DFT results

compound  system  method  remark  result
the aqueous half-reaction [Cu(C5HF6O2)(H2O)4]⁺ + e⁻ ⇌ [Cu(C5HF6O2)(H2O)2] + 2 H2O  ligand, in any protonation state: hexafluoroacetylacetonate  PBE0-D3(BJ)/SMD//B3LYP-D4 with 12 explicit outer waters  the method's mean absolute error on like measurements is 0.19 V  standard reduction potential vs. SHE 0.15 V
Ta-O scission by HO<sub>2</sub>⁻(aq) (no O-O scission in the anion, Ta<sub>2</sub>O<sub>5</sub> modeled as the cluster TaO(OH)<sub>2</sub>-OTaO(OH)<sub>2</sub>)  pathway with the entering group first bound to the metal, at 1 M etchant with 3 more explicit waters  LC-ωPBE-D3(BJ)/SMD//B3LYP-D4  this method missed its lab check; no saddle was found, so a constrained structure stands in for it; includes the metal's uptake of water; the metal may hold too few waters; forms with a further bridge, which can be much lower, were left out  relative Gibbs energy of transition state 5 (Ta–O scission, 25 °C, separated reactants = 0) -105.0 kJ mol⁻¹
O-site N near the a-SiO<sub>2</sub>/a-InGaZnO<sub>4</sub> interface  at a depth of 1.3 Å in amorphous InGaZnO<sub>4</sub> from interface 1, with 1 Ga and 2 In nearest neighbors  TASK  one site in one model; includes a wider rearrangement of the stack; not converged with the cell's size; the same calculation in HSE06 missed its lab check  U_eff = E(q+1) + E(q−1) − 2E(q) at q = +2 -0.39 eV; U_eff = E(q+1) + E(q−1) − 2E(q) at q = +1 -0.74 eV
reaction SiH2I2* → SiHI2* + H* on Si-terminated PtSi(011) (axes b < a < c) precovered with 3.8 CH3 per nm²  A = 1.58 nm²  RPBE//rev-vdW-DF2  it binds differently on the clean surface  transition-state destabilization relative to the clean surface, both energies referenced to the gas (positive = less stable) -0.39 eV